Formula  System  Theory  Remark  Quadrupole coupling C_Q of ⁷¹Ga [MHz]
amorphous In-Ga oxide (In:Ga = 1:5)  Ga atom (bonded to 4 O at 1.85 to 1.88 Å) (the lower in coupling of 2 such), defect-free, quenched sample 5  HSE06 on r²SCAN geometries  such values missed their lab check; a learned potential made the glass  6.7